Simulation summary

With HSE06 with spin-orbit coupling, we obtain for LiCuCdSiSe₄ (space group No. 82) a band gap with spin-orbit coupling in HSE06 of 2.36 eV, a split-off energy of the valence edge in HSE06 of 0.248 eV, a spin splitting at the valence edge in HSE06 of 0.000 meV, a linear coefficient of the valence edge's spin splitting in HSE06 of 0.08 eV Å, a share of Rashba's pattern in the valence edge's spins in HSE06 of 0.00 % and a spin splitting at the conduction edge in HSE06 of 0.000 meV.

With HSE06 with spin-orbit coupling, we obtain for Pt2BP7F24 (space group R3m) a band gap with spin-orbit coupling in HSE06 of 4.08 eV, a spin splitting at the valence edge in HSE06 of 0.000 meV, a linear coefficient of the valence edge's spin splitting in HSE06 of 0.06 eV Å, a share of Rashba's pattern in the valence edge's spins in HSE06 of 29 %, a share of the valence edge's spins on one axis in HSE06 of 94 % and an overall share of the valence edge's spins on one axis in HSE06 of 82 %.